{"compound": "Ag3ZrBr2Cl6", "space_group": "C2/m", "method": "r2SCAN+rVV10", "interband ε2 (3 eV)": 1.4, "interband ε2 (5 eV)": 2.6}
{"compound": "C8H9CuF8N4Sb", "space_group": "P4/nmm", "method": "r2SCAN+rVV10", "quadrupole coupling size (Sb) [MHz]": 27.9, "highest NQR line (Sb) [MHz]": 8.38, "field gradient Vzz (C) [×10²¹ V/m²]": 3.24, "field gradient's asymmetry (C)": 0.95, "field gradient Vzz (N) [×10²¹ V/m²]": -6.65, "field gradient's asymmetry (N)": 0.45}
{"compound": "SrAg2AlSe4", "space_group": "I222", "method": "r2SCAN+rVV10", "nearest neighbours (Al–Se) [Å]": 2.38, "nearest neighbours (Ag–Se) [Å]": 2.57, "nearest neighbours (Sr–Se) [Å]": 3.25}
{"compound": "YNi3", "space_group": "R-3m", "method": "r2SCAN", "magnetisation [T]": 0.14, "spin polarisation at Fermi level [%]": -36, "experiment": "saturation moment per atom = 0.03 μB (magnetic measurement)"}
{"compound": "Tm(OH)2Cl", "space_group": "Pnma", "method": "r2SCAN+rVV10 shifted to the HSE06 gap", "refractive index at 589 nm (along a)": 1.84, "refractive index at 589 nm (along b)": 1.84, "refractive index at 589 nm (along c)": 1.79}
{"compound": "Zn5Ga6Al", "space_group": "C2/m", "method": "r2SCAN", "permittivity at 633 nm (ε1)": -17, "permittivity at 633 nm (ε2)": 27}
{"compound": "Tl2CeUS4", "space_group": "P2/m", "method": "r2SCAN+rVV10", "mean electron effective mass [electron masses]": 3.50}
{"compound": "TiNi5Ge", "space_group": "P4/mmm", "method": "r2SCAN", "volume [Å³ per atom]": 12}
{"compound": "Cm2SnI2", "space_group": "P-3m1", "method": "HSE06", "calculated least direct gap [eV]": 0.31, "calculated band gap with spin-orbit coupling [eV]": 0.26}
{"compound": "Sc4PdZn2In", "space_group": "R-3m", "method": "r2SCAN", "permittivity at 633 nm (ε1)": 0.90, "permittivity at 633 nm (ε2)": 15}
{"compound": "La2Pt4In5", "space_group": "Fmmm", "method": "r2SCAN", "remark": "metallic, and in good metals electrons carry most of the heat", "bulk over shear modulus": 3.13, "longitudinal sound speed [km/s]": 3.71, "transverse sound speed [km/s]": 1.75, "mean sound speed [km/s]": 1.97, "Debye temperature [K]": 207, "minimum lattice thermal conductivity [W/(m K)]": 0.50}
{"compound": "Pd4Cu5Au", "space_group": "P4/mmm", "method": "r2SCAN", "reflectance (450 nm) [%]": 55, "reflectance (550 nm) [%]": 61, "reflectance (633 nm) [%]": 64, "reflectance (650 nm) [%]": 65}
{"compound": "TiCr2Mn3", "space_group": "P4/mmm", "method": "r2SCAN", "net magnetic moment [μB per atom]": 0.4}
{"compound": "Ag2AuSn2", "space_group": "P-1", "method": "r2SCAN", "elastic constant (C24) [GPa]": -6.4, "elastic constant (C25) [GPa]": 0.3, "elastic constant (C26) [GPa]": -0.2, "elastic constant (C34) [GPa]": -7.1, "elastic constant (C35) [GPa]": 0.5, "elastic constant (C36) [GPa]": -0.2}
{"compound": "Ba2MgAg3Zn4", "space_group": "P-4m2", "method": "r2SCAN", "formation energy [eV per atom]": -0.2}
{"compound": "Li3TiPt4", "space_group": "I4/mmm", "method": "r2SCAN", "reflectance (450 nm) [%]": 59, "reflectance (550 nm) [%]": 61, "reflectance (633 nm) [%]": 69, "reflectance (650 nm) [%]": 70}